Simulation summary

| Crystal | Symmetry | Theory | Result |
|---|---|---|---|
| La6CoIrPt2 | R3 | r²SCAN | C_abs/V of a small sphere in water (400–700 nm) 20 μm²/μm³; C_abs/V of a small sphere in water (700–1350 nm) 5.9 μm²/μm³ |
| CaMg4Zn | Pmma | r²SCAN | reflectance (λ = 450 nm) 80 %; reflectance (λ = 550 nm) 79 %; reflectance (λ = 633 nm) 79 %; reflectance (λ = 650 nm) 79 % |
| Tl2CaFeCl6 | P21/c | r2SCAN+U+rVV10 | EFG tensor eigenvalue Vzz for Tl 3.83 ×10²¹ V/m²; Tl quadrupolar asymmetry parameter ηQ 0.90; EFG tensor eigenvalue Vzz for Ca 0.64 ×10²¹ V/m²; Ca quadrupolar asymmetry parameter ηQ 0.64; magnitude of CQ(Ca) 0.634 MHz; highest zero-field quadrupole resonance frequency of the Ca nuclei 0.130 MHz |
| CaMgAu6 | Pmm2 | r²SCAN | elastic shear modulus 24.4 GPa; modulus of elasticity 67.8 GPa; Poisson's ratio (μ) 0.39; calculated density 14 g/cm^3; bulk modulus (K) 102 GPa; universal anisotropy index (5G_V/GR + KV/KR − 6) 0.28 |
| CaBiFeO5 | P21/c | r2SCAN+U | magnitude of CQ(Bi) 225 MHz; highest zero-field quadrupole resonance frequency of the Bi nuclei 36.2 MHz; EFG tensor eigenvalue Vzz for Fe 5.39 ×10²¹ V/m²; Fe quadrupolar asymmetry parameter ηQ 0.46 |
| Rb3Mn2Br2Cl5 | I4/mmm | r2SCAN+U+rVV10 | number of electrons in occupied 3p states per Cl atom 5.7; occupied Cl 3p band centre relative to the VBM -2.08 eV |
| Gd6MoO12 | R-3 | r²SCAN | effective mass of electrons 9.10 m₀ |
| In3AsS2 | Immm | r²SCAN | elastic stiffness constant C11 117 GPa; elastic stiffness constant C12 41.7 GPa; elastic stiffness constant C13 52.3 GPa; elastic stiffness constant C22 122 GPa; elastic stiffness constant C23 35.7 GPa; elastic stiffness constant C33 103 GPa |